Simulation summary

With DFT-PBEsol, we obtain for orthorhombic Nb5Ta4W (Amm2) a ΔHf of -0.01 eV/atom. With vdW-DF3-opt2, we obtain for Ti6In2N (P4/mmm) a ΔHf of -0.61 eV/atom. Calculations on a slab cut parallel to the (10-10) plane of AlGa2Zr6 (thickness t ≈ 13 Å (ordered-cell indices), In substitution at the outermost Ga sites) with DFT (LDA) yield a DOS near EF (about ±0.2 eV) of 1.322 states/eV per atom. Calculations on the (10-10) surface of hexagonal CoGeSc (P-62m) (slab thickness = 11.0 Å) with DFT-r2SCAN yield a DOS near EF (about ±0.2 eV) of 0.765 states/eV per atom. With DFT-r2SCAN, we obtain for Co substituting for Ti in TiO2-II (Pbcn) (12.5% Co) (remark: doubtful: the run may have ended in a false, metastable or unconverged electronic or spin state) a lattice parameter a of 4.533 Å, a b-axis lattice constant of 5.519 Å, a lattice constant c of 4.886 Å, a mean dopant–neighbour distance over the 6 closest atoms of 1.965 Å and a change in cell volume per atom of -0.335 %. With DFT-PBEsol, we obtain for the (110) surface of tetragonal Fe4Mo (I4/m) (slab thickness = 4.5 Å) a magnetic moment per atom of 1.90 μB per atom. Calculations on cubic CoHfIrZr (F-43m) with r²SCAN+rVV10 (remark: not the ground state) yield a magnetic moment per atom of 0.45 μB per atom. Calculations on neutral Se_Te (site 1 of 2) in hexagonal MoSe2Te4W2 (P-6m2) (36-atom cell, μi = μi(pure element)) with DFT (LDA) (remark: doubtful: it includes the strain energy of another functional's geometry) yield a formation energy E_f of -0.64 eV. With DFT-PBEsol, we obtain for orthorhombic Hg2MgSeTe3Zn (Pmm2) (remark: doubtful: the gap is so narrow that the bands may be inverted) a CBM effective mass of 0.03 m_0. With DFT-r2SCAN, we obtain for monoclinic HgTe4Zn3 (Cm) a CBM effective mass of 0.08 m_0. With r²SCAN+D3(BJ)-ATM+SOC, we obtain for Cu2Sb2S5 (C2/m) a ΔHf of -0.26 eV/atom. Calculations on Co2Pt2Ni3 (I4/mmm) with DFT-r2SCAN yield a ΔHf of 0.00 eV/atom.